Calculated properties

AlRuMnNb in F4̄3m, No. 216 by DFT-PBEsol → density of states within about 0.4 eV of the Fermi level 0.862 states/eV per atom, spin polarisation near the Fermi level -57.71 %, largest spin moment on one atom 0.896 μB
CdNa₄As₂ in R3̄m, No. 166 by DFT-HSE06 → volume 28.7 Å³ per atom